According to r2SCAN+rVV10, BaCa2Sb2 (P-3m1) (at 600 K) has a lattice thermal conductivity along the a axis of 1.5 W/m·K, a κ$_{L}$ along b of 1.5 W/m·K and a phonon thermal conductivity parallel to c of 1.7 W/m·K.
According to r2SCAN+U, WNbCa$_{2}$O$_{6}$ (P2$_{1}$/c) (evaluated at temperature T = 300 K) has a κ$_{ph}$ of 5.2 W/m·K, an isotopically pure κ$_{ph}$ of 5.3 W/m·K, a lattice thermal conductivity at a crystallite size of 100 nm of 3.8 W/m·K, a lattice thermal diffusivity of 1.9 mm²/s, a volumetric heat capacity at constant volume of 2.69 MJ/(m³ K) and an anharmonic phonon linewidth as a percentage of phonon frequency (weighted by heat capacity) of 2.2.